derived from perturbation theory for the dielectric response (r²SCAN) gives triclinic Bi1 P1 S4 (P1̄) an in-plane birefringence of 0.256.